compound, system, theory, Hirshfeld spin population on the amido ligand
gaseous TiCl3(NH2)⁺, "doublet, cation of: amidotrichlorotitanium", ωB97X-D3(BJ), 0.92